orthorhombic Ba4P3 [#55]; HSE06 hybrid DFT; theoretical bandgap 1.36 eV
orthorhombic Zn3HgS4 [#31]; DD-r²SCANH with spin-orbit coupling; theoretical bandgap 2.79 eV
orthorhombic SnCu2TeS2 [#44]; HSE06 hybrid DFT; theoretical bandgap 0.82 eV
orthorhombic Ag2BaSiTe4 [#23]; r²SCAN+rVV10; theoretical bandgap 0.00 eV